DFT results

Task: estimate the r2SCAN ΔSCF result for a zinc divacancy (V_Zn–V_Zn) in zinc-blende ZnSe (charge -2, atom: Se with 1 Se at 2.44 Å and 2 Zn at 2.49 Å, 1.9 Å from the defect) (remark: such values missed their lab check, which had only other elements; less sure, as charge may have moved towards the hole).
Answer: ΔEB(Se 3d) relative to the perfect crystal -0.18 eV and screening contribution to the Se 3d binding-energy shift with respect to the pristine crystal -0.20 eV

Q: What does r2SCAN ΔSCF on HSE06+D3(BJ) geometries give for a Se atom (bonded to 1 O at 1.72 Å and 3 W at 2.49 to 2.54 Å; 1.7 Å from the defect's centre; 1.4 Å into the monolayer WSe2 from the interface) at an O dangling bond (backed by one Hf) (charge +1; 0.3 Å into the amorphous HfO2 from the interface) in a stack of a-HfO2/1L-WSe2 heterostructure (remark: atoms' shifts narrowly missed their lab check; one small model of the interface; includes a wider rearrangement of the stack; atoms move off their sites)?
A: The Se 3d core-level binding-energy shift relative to the mean line inside the defect-free monolayer WSe2 is 1.99 eV.

Task: estimate the HSE06 ΔSCF on r2SCAN geometries result for the Se–Pt complex (Se_Si–Pt_Si) in diamond cubic elemental silicon in No. 227 (charge +2, atom: Se with 3 Si at 2.44 to 2.46 Å and 1 Pt at 2.52 Å, part of the defect) (remark: such values missed their lab check, which had only other elements; one k-point can split like atoms by about 0.3 eV; less sure, as charge may have moved towards the hole).
Answer: Se 3d binding energy minus that of selenium substituting for silicon in charge state 0 1.04 eV

Q: What does r2SCAN ΔSCF give for the Se–Se complex (Se_S–Se_S) in molybdenite (moly disulfide) in No. 194 (2H polytype, at the measured lattice, charge 0, atom: Se with 3 Mo at 2.51 Å and 6 S at 3.19 Å, part of the defect) (remark: such values missed their lab check, which had only other elements)?
A: The Se 3d binding energy minus that of selenium substituting for sulfur in charge state 0 is -0.02 eV, the initial-state contribution to the Se 3d core-level shift relative to substitutional Se on the S site in charge state 0 is -0.03 eV and the final-state contribution to the Se 3d core-level shift relative to Se on the S site in charge state 0 is 0.01 eV.